tetragonal YSb2O4Cl (space group No. 123)
functional: DFT-PBEsol
density ρ: 5.908 g/cm³
mean distance to the closest neighbouring atom: 2.313 Å
lattice parameter a: 3.756 Å
c-axis lattice parameter: 8.603 Å
average nearest-neighbor distance at the 8-coordinate Y site: 2.337 Å

trigonal SnC (space group No. 156)
functional: DFT-PBEsol
remark: doubtful
static dielectric constant κ: 14.0

rhombohedral InGaS3 (space group No. 160)
functional: r2SCAN+D3(BJ)
remark: doubtful
directionally averaged hole effective mass (harmonic mean): 0.799 mₑ

hexagonal Co3Ge (space group No. 194)
functional: MS-PBEl
net spin moment: 1.00 Bohr magnetons per atom

monoclinic Ti4Co2AgIn4 (space group No. 10), (001) biaxial strain, ε = -1.2%
functional: DFT (r2SCAN)
maximum distance from Ti to its first-shell neighbors: 2.507 Å
perpendicular strain ε_⊥ along the (001) normal: 0.959 %

stannite-type CuMn2InSe4 (space group I-42m), -0.5% uniaxial strain along [110]
functional: DFT (r2SCAN)
net spin moment: 0.00 Bohr magnetons per atom

rhombohedral ordered In0.8Ga0.2P0.8As0.2 (space group No. 160)
functional: hybrid DFT (HSE06)
calculated band gap: 0.90 eV

triclinic C18H14O2Se2 (space group No. 2), at 1 GPa
functional: r2SCAN+D3(BJ)
lattice parameter a: 3.735 Å
lattice parameter b: 9.882 Å
c-axis lattice parameter: 10.48 Å
density ρ: 1.958 g/cm³
mean distance to the closest neighbouring atom: 1.173 Å
shortest Se nearest-neighbour distance: 1.866 Å

cubic HfSi5N8 (space group No. 216)
functional: DFT-PBEsol
density ρ: 5.590 g/cm³
mean distance to the closest neighbouring atom: 1.859 Å
lattice parameter a: 8.001 Å
average nearest-neighbor distance at the 4-coordinate Hf site: 1.963 Å

tetragonal NaAu3ZrTe4 (space group No. 111), (100) biaxial strain, ε = -2.4%
functional: mTASK
remark: doubtful
electron effective mass m*: 1.09 mₑ

monoclinic Co3PdTe8 (space group No. 12), ε_[010] = -1.6%, uniaxial
functional: PET-OMat-S (machine-learned potential)
mean atomic volume: 23.7 Å^3/atom

hexagonal TaC (space group No. 189), (10-10) biaxial strain, ε = -1%
functional: DFT (r2SCAN)
c-axis lattice parameter: 2.971 Å
density ρ: 13.21 g/cm³
mean distance to the closest neighbouring atom: 2.156 Å
shortest C nearest-neighbour distance: 2.134 Å
maximum distance from C to its first-shell neighbors: 2.208 Å
perpendicular strain ε_⊥ along the (10-10) normal: 1.697 %
experimental value: unstrained TaC (Fm-3m): density 14.3 g/cm³ (298 K)